First-principles data

At the r2SCAN+D3(BJ) level, Sn3SiS4Te4 (space group P1) shows an electron effective mass of 0.57 m0.
According to HISS, Mg2CdZnSe4 (space group Cm) has an electron effective mass of 0.18 m0.
At the DFT (PBEsol) level, TiRb2Br4Cl2 (space group I4/mmm) (remark: doubtful) shows an electron effective mass of 1.62 m0.
At the PBEsol+D3 level, PbK2SeTe (space group P2_1/m) shows an electron effective mass of 0.35 m0.
According to HSE06+D3(BJ), an isolated sheet of HgCa2Br6 (space group C2/m) (4 layers) has an electron effective mass of 0.45 m0.
According to HISS, TlCaTeI (space group R3m) (remark: doubtful) has an electron effective mass of 0.82 m0.
According to LDA (VWN), CaSr3O4 (space group Pm-3m) has an electron effective mass of 0.53 m0.
At the TASK level, CdZn3SSe2Te (space group Pm) shows an electron effective mass of 0.19 m0.